trigonal CaCd2P2 (space group P-3m1, #164) was studied in r2SCAN+rVV10, where its ΔE_f equals -0.72 eV per atom.